A N-for-O substitution (N_O) in HfZrO4 (Pc, #7) (polar orthorhombic phase, Hf and Zr in alternate (001) planes, charge +2, spin 1/2, on the O site with 2 Hf and 1 Zr at a mean 2.11 Å, about C1 symmetry, nucleus: Zr with 6 O at 2.05 to 2.23 Å and 1 N at 2.22 Å, 2.22 Å from the atom with the most spin) was studied in r2SCAN on HSE06 geometries (remark: the isotropic part lacks core polarization; in a test radical the isotropic part was over 25% off the all-electron value), where its anisotropic component (A∥ − A_iso)/2 of the ⁹¹Zr hyperfine tensor equals -0.19 MHz.
A C-for-O substitution (C_O) in monoclinic ZrO2 (charge -1, spin 1/2, on the O site with 4 Zr at a mean 2.21 Å, about C1 symmetry, nucleus: Zr with 6 O at 2.07 to 2.32 Å and 1 C at 2.19 Å, 2.19 Å from the atom with the most spin) was studied in r2SCAN on HSE06 geometries (remark: this charge is never the stable one; the isotropic part lacks core polarization; in a test radical the isotropic part was over 25% off the all-electron value), where its anisotropic component (A∥ − A_iso)/2 of the ⁹¹Zr hyperfine tensor equals -7.44 MHz.
A Si vacancy defect (Vac_Si) in zircon (ZrSiO4) (charge -1, spin 1/2, about C1 symmetry, nucleus: Zr with 8 O at 2.10 to 2.28 Å, 3.1 Å from the atom with the most spin) was studied in DD-PBE0 on HSE06 geometries (remark: the state is in doubt; the isotropic part lacks core polarization), where its anisotropic component (A∥ − A_iso)/2 of the ⁹¹Zr hyperfine tensor equals -0.60 MHz.